Crystal	Symmetry	System	Method	Remark	Result	experimental value
VLa$_{3}$O$_{6}$	Cmc2$_{1}$, #36	-	r2SCAN	-	bulk modulus 119 GPa	-
calcium triphosphide	C2/m, #12	-	r2SCAN+rVV10	-	degree of elongation of the equilibrium particle shape 1.09; flatness of the Wulff polyhedron 1.218; area fraction of the dominant facet family in the Wulff shape 34 %; average surface energy of the equilibrium crystal shape 0.83 J/m^2; nanoparticle formation energy (size 5 nm) -0.630 eV/atom; particle sphericity from the Wulff construction 0.92	-
TiFeLaCaO$_{6}$	P2$_{1}$, #4	-	r2SCAN	-	bulk modulus 170 GPa	-
SrO	Pm-3m	-	r2SCAN+rVV10	-	bulk modulus 106 GPa	SrO (rocksalt, Fm-3m): bulk modulus = 88 GPa (adiabatic)
RhTiGe	Pnma, #62	-	r2SCAN	-	magnetic moment 0.0 μB per atom	-
GaNi$_{2}$Gd	Pmma, #51	-	r2SCAN	-	shear modulus 49 GPa; modulus of elasticity 127 GPa	-
Co2Al3	I4/mmm	(107) surface	r2SCAN	-	specific surface energy 1.9 J/m^2	-
Ag$_{8}$AuB$_{7}$C$_{32}$N$_{32}$	Cm, #8	-	r2SCAN	-	magnetic moment 0.0 μB per atom	-
Al$_{2}$GaP$_{3}$	Cc, #9	silver-for-gallium substitution	the study of a defect (r2SCAN, against HSE06's band edges, with one trapped carrier's self-interaction removed)	-	ΔE$_{f}$ of the defect at midgap under optimal growth conditions for its formation 1.84 eV; ΔH$_{f}$ of the defect at E$_{F}$ = E$_{VBM}$ + E$_{g}$/2 on its energetically preferred site, in its most favorable growth limit 1.84 eV	-
Pb$_{3}$La$_{5}$	P6$_{3}$/mcm, #193	-	r2SCAN+rVV10	-	crystal density 7.82 g/cm³; energy above the convex hull of competing phases 1 meV/atom; cohesive energy 4.55 eV/atom; density of states at the Fermi energy 0.51 per eV per atom	-
Sr$_{2}$CaB$_{2}$O$_{6}$	C2/m, #12	-	r2SCAN	-	electron polaron level depth (E$_{CBM}$ − ε$_{pol}$) 2.29 eV; E$_{ST}$ (electron) 0.43 eV; depth of the small electron polaron state localised on boron 2.29 eV	-
NbFeTe$_{2}$ (100)	P2$_{1}$/c, #14	-	r2SCAN+rVV10	-	specific surface energy 0.2 J/m^2	-
CrTi2O6	P-1	-	r2SCAN+U	the magnetic order is undecided	largest atomic magnetic moment 1.78 μ_B; μ$_{0M}$ 0.24 T; energy change from FM to the most stable non-FM ordering 1 meV per magnetic atom	-
Ba2Sr2As2O	I4/mmm	-	r2SCAN+rVV10	-	heat of formation -1.9 eV/atom	-
NbTa$_{2}$C$_{2}$ (0001)	R$\bar{3}$m, #166	-	RPBE	-	RPBE ΔE$_{ads}$(*O) -2.00 eV	-
Ni7Si3	C2/m	-	revTPSS	-	atomic volume 10 Å³ per atom	-